{"compound": "NbWMo2S8", "space_group": "Pmm2", "method": "r2SCAN+rVV10", "density of states within about 0.4 eV of the Fermi energy [states/eV per atom]": 0.280}
{"compound": "orthorhombic BaI2", "space_group": "Pnma", "system": "(001) surface, 10.6 Å film", "method": "PBEsol", "specific surface energy [J m-2]": 0.2}
{"compound": "Ta3CN2", "space_group": "Amm2", "system": "(010) surface, 9.0 Å film", "method": "r2SCAN", "density of states within about 0.2 eV of the Fermi energy [states/eV per atom]": 0.461}
{"compound": "GaAl3N3P (11-20)", "space_group": "P3m1", "system": "t_film = 6.6 Å", "method": "PBEsol", "remark": "doubtful: it includes the strain energy of another functional's geometry", "specific surface energy [J m-2]": 1.1}
{"compound": "BaSr2TiSn2O9", "space_group": "P-3m1", "method": "PBE", "V/N [Å³ per atom]": 14}
{"compound": "ordered NaCl0.5Br0.5 (11-20)", "space_group": "R-3m", "system": "t_film = 15.9 Å", "method": "HSE06@PBE", "valence band maximum below the vacuum level [eV]": 6.9}
{"compound": "Sc2ZnGeO6", "space_group": "R3", "system": "neutral antisite zinc on the scandium sublattice (site 1 of 2), calculated in a cell of 40 atoms", "method": "PBE", "M_tot per cell [Bohr magnetons]": 1, "highest spin magnetic moment among all atomic sites [Bohr magnetons]": 0.117}
{"compound": "ZrSnS2Se2", "space_group": "Pm", "system": "neutral lithium in an interstitial position, calculated in a cell of 24 atoms", "method": "PBE+D3(BJ)", "largest displacement magnitude among host-lattice atoms [angstrom]": 0.299}
{"compound": "MnFeCo2P2", "space_group": "Pmn21", "method": "PBEsol", "V/N [Å³ per atom]": 11}
{"compound": "ordered Ge0.3Si0.7", "space_group": "Imm2", "system": "substitutional arsenic impurity at the silicon site (site 2 of 4), As doping level: 14.3%", "method": "PBEsol", "unit-cell parameter a [angstrom]": 3.940, "lattice parameter b [angstrom]": 19.44, "c-axis lattice parameter [angstrom]": 5.526, "mean distance between the dopant and its 4 nearest neighbours [angstrom]": 2.461, "change in average atomic volume [%]": 1.264}
{"compound": "Mg2Zn (001)", "space_group": "C2/c", "system": "t_film = 12.4 Å", "method": "LDA", "density of states within about 0.2 eV of the Fermi energy [states/eV per atom]": 0.331}
{"compound": "VCo2Si (110)", "space_group": "Fm-3m", "system": "t_film = 4.0 Å", "method": "PBE", "WF [eV]": 4.7}
{"compound": "Cd3ZnS3Se", "space_group": "Pm", "system": "substitutional silver impurity at the zinc site, 1 out of 4", "method": "LDA", "remark": "doubtful: it includes the strain energy of another functional's geometry", "energy of substitution [eV]": 2.2}
{"compound": "rhombohedral antimony", "system": "neutral carbon in an interstitial position, calculated in a cell of 32 atoms", "method": "PBE", "largest displacement magnitude among host-lattice atoms [angstrom]": 0.666}
{"compound": "TaW2SnSe3S5", "space_group": "P3m1", "system": "neutral Se vacancy (next to 3 Ta), 48-atom cell, from the pure elements", "method": "LDA", "remark": "doubtful: it includes the strain energy of another functional's geometry", "formation enthalpy [eV]": 2.4}
{"compound": "ordered Cs0.75Rb0.25Cl", "space_group": "Im-3m", "method": "MACE-MPA-0 (machine-learned potential)", "V/N [Å³ per atom]": 36}
{"compound": "Suzuki phase Na6MnCl8", "system": "neutral sodium vacancy, calculated in a cell of 30 atoms", "method": "r2SCAN+rVV10", "computed widest DOS gap near the Fermi level E_F [eV]": 2.699, "computed electronic gap between occupied and empty levels [eV]": 0.000}
{"compound": "wurtzite gallium phosphide (10-10)", "space_group": "P63mc", "system": "t_film = 10.1 Å", "method": "PBE+D3(BJ)", "remark": "doubtful: it includes the strain energy of another functional's geometry", "specific surface energy [J m-2]": 0.9, "measured": "GaP (F-43m): surface energy = 0.94 J/m² ((110) face, fracture energy, fracture experiments)"}
{"compound": "ordered Hf0.25Ti0.75N (110)", "space_group": "P4/mmm", "system": "t_film = 8.7 Å", "method": "PBE", "specific surface energy [J m-2]": 1.3}
{"compound": "Al3GaN4", "space_group": "Pm-3m", "method": "PBEsol", "static ε_r": 23}
{"compound": "cesium tetrabromoaluminate (CsAlBr4)", "space_group": "Pnma", "method": "HSE06", "computed VBM–CBM gap [eV]": 5.5}
{"compound": "LiMoC2", "space_group": "R-3m", "method": "LDA", "density of states within about 0.2 eV of the Fermi energy [states/eV per atom]": 0.363, "Fermi velocity averaged over the Fermi surface [10⁵ m/s]": 4.368}
{"compound": "magnesium silicon nitride (MgSiN2)", "space_group": "R3m", "system": "(11-20) face, t_film = 6.2 Å", "method": "PBEsol", "electron affinity χ [eV]": 3.3}
{"compound": "Mo3Ge2Si4", "space_group": "C2/m", "method": "PBE", "unit-cell parameter a [angstrom]": 12.63, "lattice parameter b [angstrom]": 3.258, "c-axis lattice parameter [angstrom]": 7.999, "ρ [g/cm^3]": 7.109, "mean nearest-neighbour distance [angstrom]": 2.608, "β (conventional cell) [°]": 129.3}